Simulation summary

Calculations on the (11-20) surface of Li2SbNbO6 in R-3 (7.8 Å film) with DFT (PBE) yield a theoretical lowest direct bandgap of 2.012 eV.